crystal  symmetry  system  theory  remark  result
m-hafnium oxide  -  Ag atom occupying a Hf lattice site, charge -2, spin 1/2, about C1 symmetry, nucleus: O with 4 Hf at 2.10 to 2.27 Å, 4.47 Å from the atom with the most spin  PBEsol on HSE06 geometries  -  isotropic ¹⁷O hyperfine coupling a -5.27 MHz; axial ¹⁷O hyperfine coupling b (A∥ = a + 2b) -2.99 MHz; quadrupole coupling eQVzz/h of ¹⁷O -0.64 MHz; net spin on the atom (in its Voronoi cell) 0.019 electrons
amorphous Al2SiO5  -  one Kr atom, at one cell's bottleneck, in a ring of 3 Al, 4 Si and 7 O atoms, centred 0.95 Å from the nearest atom of the undisturbed glass, closest contact Kr to Al 2.56 Å  r2SCAN+rVV10  a learned potential made the glass; bonds of the glass change  length of the hop over the barrier 5.9 Å; largest net move of an atom of the glass in the hop over the barrier 0.6 Å; barrier of that single hop from its shallower side (at coarser settings) 1.64 eV; barrier of that single hop from its deeper side (at coarser settings) 3.37 eV
amorphous mixed oxide of indium, gallium and zinc in the atomic proportions 2:1:1  -  Ga atom (bonded to 4 O; 3.22 Å from the defect) at an O vacancy with one H 2.1 Å away (charge -1; as H on metal; the missing O was bonded to 2 In and 1 Ga; the metals nearest to the vacant site are Ga at 1.5 Å, In at 1.7 Å, In at 2.3 Å, Ga at 3.8 Å and In at 3.9 Å)  LAK on r2SCAN geometries  such values missed their lab check; a learned potential made the glass; metals trap two of the electrons, and in HSE06 such forms are almost never as stable as charge +1  quadrupole coupling C_Q of ⁷¹Ga 17.3 MHz
amorphous InGaZnO$_{4}$ with 6.9 OH groups/nm²  -  O atom (in C4H11O3Si; bonded to H and Si; accepting an H bond from O, donating an H bond to O) of the adsorbed product of the step O-Si(OEt)3* + H2O → O-Si(OH)(OEt)2* + EtOH (earlier: Si(OEt)4 binds at O-H and loses OEt as EtOH), coverage 0.86 per nm²  HSE06 ΔSCF on r2SCAN+rVV10 geometries  not checked against measurements; one small patch, and a learned potential made the glass; the surface is metastable, as it has a lower form; the product may have lower forms  core-level O 1s binding-energy shift (relative to O bonded to 2 H in gaseous H2O) -3.57 eV
Si(100)-(2×1), with one Cl on each dimer atom  -  surface Cl atom (with no bond; accepting an H bond from O; 1.0 Å below the adsorbate-free surface's top heavy atom) beside reacted BuPO3H2 (bonded to the surface, from which Cl came loose), coverage 0.42 per nm²  r2SCAN+rVV10  other products may be lower  hydrogen-bond length from H to its acceptor (accepted from O) 2.02 Å
dititanium nitride (Ti$_{2}$N)  P4$_{2}$/mnm  one Ar atom captured by the Ti monovacancy, Ar next to 4 N and 5 Ti  DFT-r2SCAN  rough, from a coarse k-mesh  relaxation volume 7.2 Å³
the reaction Mo(N(CH3)2)4* → Mo(CH3NCH2)(N(CH3)2)3* + H* on Mo(110) precovered with 9.1 CO per nm²  -  1.75 nm² cell  harmonic transition-state theory on r2SCAN+rVV10//rev-vdW-DF2  the same calculation in rev-vdW-DF2 missed its lab check on clean surfaces' barriers; any barrier to entering the layer is left out; may be too fast, as any rise to the separated fragments isn't counted  log10 of the reaction probability per collision from the gas (300 °C, if the layer doesn't block it) 0.0
F_O defect in a-Ga-Zn-O (Ga/Zn = 1/5)  -  at an O site originally bonded to Zn at 1.89 Å, Zn at 1.94 Å, Zn at 1.96 Å, Zn at 2.19 Å  HSE06 (relaxed in HSE06)  a learned potential made the glass; not checked against measurements; one site in one model  Fermi level, counted upwards from the conduction band minimum, at which the ion takes two electrons and parts into a neutral O vacancy and a distant ion (charge +1) 0.00 eV
substitutional chlorine impurity at the Σ5 (310)[001] symmetric tilt grain boundary in face-centered cubic copper  -  one Cl atom per 0.20 nm² of boundary, pulled along its normal at 0 K with the lateral lattice held, 40-site bicrystal 3.6 Å across at its narrowest with boundaries 12 Å apart  DFT-PBEsol  not checked against measurements; a rearranged structure's, as its atoms slid first; usually a few % past an instability  ideal tensile strength (the highest normal stress) 11.6 GPa
shorted capacitor of monoclinic (P21/c) Hf0.5Zr0.5O2 (001) between Ni(001) electrodes  -  8 cation planes thick, ordered alloy, clamped to the polar phase's lattice, twofold axis a along the polar phase's long axis, fcc Ni strained to fit the film, abrupt single-domain model, at the narrower of its two interfaces  r2SCAN+rVV10  not checked against measurements  areal density of contacts from the film's Zr to the electrode's Ni 13.3 per nm²; shortest length of contacts from the film's Zr to the electrode's Ni 2.81 Å; mean length of contacts from the film's Zr to the electrode's Ni 3.22 Å
pristine Ru(0001) slab  -  band of the antisymmetric C-H stretch of CH2 bonded to C and Zn (mixed with the antisymmetric C-H stretch of CH3 bonded to C; one mode per cell) at the reacting site before the step ZnEt* → Zn* + Et* (earlier: ZnEt2 dissociates at its bond to Et), 1.0 nm² cell  DFT-PBEsol  not checked against measurements  infrared intensity (per cell, field normal to the surface) 0.0 km/mol
Ir(111)-(2×2) with 0.25 ML of O in fcc sites  -  C atom (bonded to 3 H and C) of intact adsorbed EtCOOH, coverage 0.98 per nm²  RPBE ΔSCF on r2SCAN+rVV10 geometries  not checked against measurements; at best metastable, as a reacted form is lower; the hole is probably overscreened in this small cell  core-level C 1s binding-energy shift (relative to C bonded to 3 H and C in gaseous EtCOOH, after adding the adsorbate-free surface's work function) -0.46 eV
Si_Hf defect near the interface between amorphous HfO$_{2}$ and the amorphous In$_{3}$GaZn$_{2}$O$_{8}$ beneath it  -  2.5 Å into the amorphous HfO2 from interface 1, at a site bonded to 8 O  DFT-r2SCAN  one site in one model; the glass itself may hold the carrier; involves a charge at which the stack's own anions bond to each other; not converged with the cell's size; the same calculation in HSE06 missed its lab check  transition level above valence band of amorphous In3GaZn2O8 (+2/0) 0.12 eV
the aqueous oxidation of the Si-As bond of SiH2(OH)-AsH2 (a cluster model of arsenic-doped silicon) by H2SO5  -  3 further explicit waters, etchant at 1 mol/L, its parts already together, multistep oxidation  r2SCAN-D4/SMD//B3LYP-D4  this method missed its lab check; the change with temperature is unreliable; B3LYP-D4 and ωB97M-V disagree, so the saddle may be misplaced  log10 of the Eyring rate per bond in s⁻¹ (80 °C, 1 mol/L of preassociated etchant) 5.5; log10 of the Eyring rate per bond in s⁻¹ (130 °C, 1 mol/L of preassociated etchant) 5.3
gaseous ZrCp2  -  name: bis(cyclopentadienyl)zirconium  binary-encounter-Bethe (BEB) theory on G0W0 levels//ωB97X-D3(BJ)  not checked against measurements  peak total electron-impact ionization cross section 32.0 Å²; electron energy at the peak of the ionization cross section 66 eV
amorphous In-Ga-Zn oxide (In:Ga:Zn = 5:1:3)  -  O atom (bonded to 4 In; 2.95 Å from the defect) at an O vacancy (charge 0; the missing O was bonded to 4 In; nearest metals In at 1.8 Å, In at 1.9 Å, In at 1.9 Å, In at 3.6 Å and In at 3.7 Å)  DFT-r2SCAN  not checked against measurements; a learned potential made the glass; with the core hole its sign may differ  initial-state O 1s binding-energy shift (relative to its element's mean in the defect-free film) 0.24 eV; initial-state O 1s binding-energy shift (relative to the same atom without the defect) 0.04 eV
a Si dangling bond (backed by two N and one O) near the interface of SiO2 on Si3N4  -  0.7 Å into the amorphous Si3N4 from interface 2, total charge +1, reaction: Si-H → bare Si + H on a nearby anion  DFT-r2SCAN  one path at one site in one model; not checked against measurements  energy of the transition state relative to the neutral passivated site alone and a hole at the valence edge of amorphous Si3N4 2.18 eV; energy of the final state relative to the neutral passivated site alone and a hole at the valence edge of amorphous Si3N4 -0.20 eV
SiO2 on Si0.75Ge0.25(001) strained to Si  -  Si atom (bonded to 3 Si at 2.33 to 2.34 Å and 1 Ge at 2.37 Å; 2.6 Å from the defect's centre; 8.9 Å into the Si0.75Ge0.25 from the interface) at interstitial H (charge -1; 8.9 Å into the Si0.75Ge0.25 from the interface) in a stack  PBEsol ΔSCF on HSE06 geometries  atoms' shifts narrowly missed their lab check; one small model of the interface; the alloy is an ordered stand-in; the frozen core made Si's shifts 12% too large in test molecules  core-level Si 2p binding-energy shift (relative to the mean line inside the Si0.75Ge0.25 without the defect) -0.44 eV; initial-state part of the Si 2p shift (relative to the mean line inside the Si0.75Ge0.25 without the defect) -0.41 eV; final-state (screening) part of the Si 2p shift (relative to the mean line inside the Si0.75Ge0.25 without the defect) -0.03 eV
Si3N4  P31c  α-Si3N4-type structure, in tension along [10-10], other stresses relaxed  RPBE  the same calculation in r2SCAN missed its lab check  ideal tensile strength (first peak of the true stress) 47.2 GPa
cubic yttrium oxide  -  Al atom occupying an Y lattice site, on the Y site with 6 O neighbours at a mean 2.28 Å, net spin 1 μB at charge +1 and 0 μB at charge 0  HISS  such values missed their lab check  relaxation energy (charge +1, from the geometry of charge 0) 1.34 eV; Huang Rhys factor (charge +1, from the geometry of charge 0) 34; effective phonon energy (charge +1, along the +1/0 configuration coordinate) 35 meV; relaxation energy (charge 0, from the geometry of charge +1) 1.42 eV; Huang Rhys factor (charge 0, from the geometry of charge +1) 34; effective phonon energy (charge 0, along the +1/0 configuration coordinate) 37 meV
β-gallium oxide  -  Be atom occupying a Ga lattice site adjacent to a Hf atom occupying a Ga lattice site, charge +1, spin 1/2, on the Ga site with 4 O at a mean 1.84 Å and the Ga site with 6 O at a mean 2.00 Å, about C1 symmetry, nucleus: O with 1 Be at 1.60 Å and 2 Ga at 1.83 to 1.94 Å, 2.66 Å from the atom with the most spin  PBEsol on HSE06 geometries  -  isotropic ¹⁷O hyperfine coupling a -4.40 MHz; axial ¹⁷O hyperfine coupling b (A∥ = a + 2b) -13.0 MHz; quadrupole coupling eQVzz/h of ¹⁷O 4.38 MHz; net spin on the atom (in its Voronoi cell) 0.083 electrons
amorphous In-Zn oxide (In:Zn = 2:1)  -  96 O atoms, defect-free, quenched sample 3  r2SCAN with semicore states  such values missed their lab check; a learned potential made the glass  mean size of the quadrupole coupling C_Q of ¹⁷O (over all) 2.61 MHz; mean size of the quadrupole coupling C_Q of ¹⁷O (over the 23 bonded to 3 metals) 3.87 MHz; mean size of the quadrupole coupling C_Q of ¹⁷O (over the 72 bonded to 4 metals) 2.22 MHz
(CH)_Se substitutional defect in an isolated GaSe monolayer  -  -  r2SCAN+rVV10 + spin-orbit coupling  such values missed their lab check  transition level above valence band (+1/0) -0.17 eV; transition level below conduction band (+1/0) 2.74 eV; transition level relative to the vacuum level (+1/0) -6.22 eV; transition level above valence band (0/-1) 0.54 eV; transition level below conduction band (0/-1) 2.03 eV; transition level relative to the vacuum level (0/-1) -5.52 eV
aqueous oxidation of the Si-Sb bond of SiH2(OH)-SbH2 (a cluster model of antimony-doped silicon) by peracetic acid  -  3 further explicit waters, etchant at 1 mol/L, multistep oxidation  LC-ωPBE-D3(BJ)/SMD//B3LYP-D4  this method missed its lab check; in ωB97M-V/SMD it lies below a neighboring minimum, so is no barrier from that side  Gibbs energy of the first transition state relative to the separated reactants (Si-O forms and H transfer, 25 °C) 74.2 kJ/mol